r²SCAN on HSE06 geometries run on baddeleyite-type HfO2, Ba_Hf–Ta_Hf, charge -2, spin 1/2, about C1 symmetry, nucleus: Hf with 7 O at 2.05 to 2.25 Å, 3.49 Å from the atom with the most spin (remark: hardly checked against measurements for such a metal; the isotropic part lacks core polarization) finished: A_iso(¹⁷⁷Hf) = 5.27 MHz, axial part (A∥ − A_iso)/2 of the ¹⁷⁷Hf hyperfine tensor = -0.24 MHz